Calculated properties

K4Sn2Sb2BrCl (R3m) by HSE06+D3 -> computed bandgap 1.73 eV